Simulation summary

| Compound | System | Functional | Remark | Shortest bond length between an H atom of the adsorbate and an Si atom of the surface [Å] |
|---|---|---|---|---|
| atomic H adsorbed on bare NiSi(010), in the setting Pnma, whose b is the shortest axis | θ = 0.89 nm⁻² | vdW-DF2 | the thin slab distorts; the surface is metastable, as it has a lower form | 1.50 |